Calculated properties

Q: What does rigid-ion Morse (force field) give for MnZrO3 (R3c, No. 161) (-3% biaxial strain in the (0001) plane, other dimensions held)?
A: The strain energy is 29.62 meV per atom and the mean biaxial stress (tension positive) is -13.66 GPa.

Q: What does CHGNet 0.3.0 (machine-learned potential) give for ordered Sr0.5Ca0.5CuO2 (I4/mmm, No. 139) (+1% biaxial strain in the (001) plane)?
A: The strain energy is 2.530 meV per atom and the mean biaxial stress (tension positive) is 3.172 GPa.

Task: estimate the rigid-ion Morse (force field) result for GeSi3O8 (Cmmm) (+1% biaxial strain in the (001) plane).
Answer: strain energy 2.218 meV per atom and mean biaxial stress (tension positive) 3.997 GPa

Q: What does PET-MAD-S 1.6 (machine-learned potential) give for ordered Ta0.5Nb0.5N (Pmm2, No. 25) (+2.4% biaxial strain in the (100) plane)?
A: The strain energy is 24.26 meV per atom and the mean biaxial stress (tension positive) is 14.71 GPa.

Q: What does DFT (PBE) give for 19H-SiC (+2.4% biaxial strain in the (0001) plane) (remark: doubtful)?
A: The strain energy is 20.57 meV per atom.

Task: estimate the PET-OMAD-S (machine-learned potential) result for HfZr2Ti2N5 (R3m) (+2.4% biaxial strain in the (0001) plane, other dimensions held).
Answer: strain energy 20.89 meV per atom and mean biaxial stress (tension positive) 12.36 GPa

Q: What does DFT (PBE) give for Hf2Au (I4/mmm, No. 139) (+4.5% biaxial strain in the (001) plane, other dimensions held) (remark: doubtful)?
A: The strain energy is 68.12 meV per atom.

Task: estimate the r2SCAN meta-GGA result for ordered Hf0.5Zr0.5O2 (Pc, No. 7) (-0.5% uniaxial strain along [100]).
Answer: strain energy 0.208 meV per atom and σ_uniaxial (tensile > 0) -1.108 GPa